Formula & Space group & Functional & Electronic DOS in a window of about ±0.2 eV centered on the Fermi energy [states/eV per atom] \\
\hline
rhombohedral Ti$_4$AlC$_2$N$_3$ & R3m & DFT (PBEsol) & 0.298 \\